Computed values

According to r2SCAN+rVV10, rhombohedral CaCN₂(011̄2) grown on cubic CdTe(110) has a work of separation W_sep of 0.32 J m⁻², a shortest distance across the interface of 2.34 Å and an interfacial dipole shift of -0.78 eV. At the r²SCAN level, the a-Ga₀.₈Zn₀.₂O₁.₄/InP heterojunction (remark: a learned potential made the glass; this method failed its lab check) shows a density of the insulating layer of 4.822 g cm⁻³ and an ε_inf (insulator) of 3.354. According to r2SCAN with HSE06 band edges, HfMo₂ on a diamond(111) substrate (remark: this method failed its lab check) has an n-type barrier height of 4.20 eV and a p-type barrier height of 1.10 eV. According to r2SCAN+rVV10, Cu₃Au(111) in contact with NaTaO₃(120) has a metal–substrate distance of 1.97 Å. According to r2SCAN+rVV10, NiAl(110) on VB(101) (CrB structure) has a work of separation W_sep of 3.45 J m⁻², an adhesion energy Wad (capped at twice the metal's surface energy) of 3.45 J m⁻², a contact angle of 43 deg and a metal–substrate distance of 1.69 Å. According to r2SCAN+rVV10, hexagonal Ti(101̄1) grown on orthorhombic GeS(100) (remark: this method failed a lab check: work of separation) has a work of separation W_sep of 3.53 J m⁻². At the r2SCAN with HSE06 band edges level, Ta₂Co on an O-terminated diamond(001) substrate (remark: this method failed its lab check) shows an n-type barrier height of 2.99 eV and a p-type barrier height of 2.30 eV. At the r²SCAN level, TaSi₂ on a c-BN(001) substrate shows an interface energy of 4.33 J m⁻².